{"compound": "Ru", "space_group": "P63/mmc", "system": "free-standing 0.68 nm thick (11-20) film, 5 atomic layers, with 5 F atoms/nm² adsorbed in an ordered layer on the top face, 300 K, current along [1-100]", "method": "r2SCAN meta-GGA", "remark": "not checked against measurements; magnetic here, unlike the bulk, perhaps spuriously; functionals differ widely on its moments", "width-normalised ballistic conductance for a chemical potential shift of -0.2 eV [G₀/nm]": 6.27, "width-normalised ballistic conductance for a chemical potential shift of -0.1 eV [G₀/nm]": 6.08, "width-normalised ballistic conductance for a chemical potential shift of +0.1 eV [G₀/nm]": 5.30, "width-normalised ballistic conductance for a chemical potential shift of +0.2 eV [G₀/nm]": 4.60}